Calculated properties

formula; space group; method; remark; highest zone-center phonon [cm-1]
ordered Ta₀.₅Nb₀.₅Pt; No. 12; r²SCAN; without LO-TO splitting; 223